Compound; Functional; Remark; Distance to the nearest W atom (at the easiest hop's saddle) [Å]; Height above the clean surface's outermost atom (at the easiest hop's saddle) [Å]; Bader charge (at the easiest hop's saddle) [e]; Magnitude of its Hirshfeld spin moment (at the easiest hop's saddle) [μB]
lone Pd ad-atom on W(100); r2SCAN+rVV10; the slab's magnetism may be an artefact; 2.53; 1.93; -0.55; 0.00